baddeleyite-type HfO2, Al-for-Hf substitution paired with a S-for-O substitution, 0 charge state, spin-1/2, at the O site with 3 Hf neighbors at an average distance of 2.08 Å, near-C1 symmetry | DD-PBE0 on HSE06 geometries (remark: this charge is never the stable one) | total spin-up minus spin-down population of the Al atoms: 0.00 electrons | total spin-up minus spin-down population of the Hf atoms: 0.05 electrons | total spin-up minus spin-down population of the O atoms: 0.48 electrons | total spin-up minus spin-down population of the S atoms: 0.47 electrons
AlN, Zr-for-Al substitution paired with a N vacancy, charge state 0, S = 1, approximately Cs symmetry | hybrid DFT (HSE06) | total spin-up minus spin-down population of the Al atoms: 0.75 electrons | total spin-up minus spin-down population of the N atoms: 0.46 electrons | total spin-up minus spin-down population of the Zr atoms: 0.79 electrons
alpha-Al2O3, N-for-O substitution paired with a Zn-for-Al substitution, +1 charge state, S = 1/2, symmetry close to C1 | DD-PBE0 on HSE06 geometries (remark: this charge is never the stable one) | total spin-up minus spin-down population of the Al atoms: 0.01 electrons | total spin-up minus spin-down population of the N atoms: 0.74 electrons | total spin-up minus spin-down population of the O atoms: 0.23 electrons | total spin-up minus spin-down population of the Zn atoms: 0.02 electrons
monoclinic ZrO2 (P21/c), Al on Zr's site next to Cl on O's site, charge +1, spin 1/2, on the O site with 3 Zr at a mean 2.09 Å, about C1 symmetry | PBEsol on HSE06 geometries (remark: this charge is never the stable one) | total spin-up minus spin-down population of the Al atoms: 0.00 electrons | total spin-up minus spin-down population of the Cl atoms: 0.07 electrons | total spin-up minus spin-down population of the O atoms: 0.96 electrons | total spin-up minus spin-down population of the Zr atoms: -0.03 electrons
cubic O3Y2, Al-for-Y substitution paired with a Si-for-Y substitution, 0 charge state, spin-1/2, at Y sites with 6 and 6 O neighbors at average distances of 2.28 and 2.28 Å respectively, near-C1 symmetry | r²SCAN on HSE06 geometries (remark: this charge is never the stable one) | total spin-up minus spin-down population of the Al atoms: 0.00 electrons | total spin-up minus spin-down population of the O atoms: 0.38 electrons | total spin-up minus spin-down population of the Si atoms: 0.01 electrons | total spin-up minus spin-down population of the Y atoms: 0.61 electrons
ordered Hf0.5Zr0.5O2 (Pc), Al-for-Hf substitution paired with a Ti-for-Hf substitution, spin-1/2 center of approximate C1 symmetry in the 0 charge state, polar o-phase, Hf and Zr ordered on alternate (001) planes | hybrid DFT (HSE06) (remark: a lower, rearranged state exists) | total spin-up minus spin-down population of the Al atoms: -0.01 electrons | total spin-up minus spin-down population of the Hf atoms: 0.00 electrons | total spin-up minus spin-down population of the O atoms: 1.03 electrons | total spin-up minus spin-down population of the Ti atoms: -0.01 electrons | total spin-up minus spin-down population of the Zr atoms: -0.01 electrons
β-Ga2O3 (C2/m), Al on Ga's site next to Li on Ga's site, charge -1, spin 1/2, on the Ga site with 4 O at a mean 1.84 Å and the Ga site with 6 O at a mean 2.00 Å, about C1 symmetry | hybrid DFT (HSE06) | total spin-up minus spin-down population of the Al atoms: 0.00 electrons | total spin-up minus spin-down population of the Ga atoms: -0.02 electrons | total spin-up minus spin-down population of the Li atoms: 0.00 electrons | total spin-up minus spin-down population of the O atoms: 1.02 electrons
MgO, Al-for-Mg substitution paired with a Mg vacancy, Q = 0, S = 1/2, point group ~Cs | r²SCAN on HSE06 geometries (remark: HSE06, which gave the structure, may spread the hole too far; its structure isn't quite that of the measured centre) | total spin-up minus spin-down population of the Al atoms: 0.00 electrons | total spin-up minus spin-down population of the Mg atoms: -0.02 electrons | total spin-up minus spin-down population of the O atoms: 1.02 electrons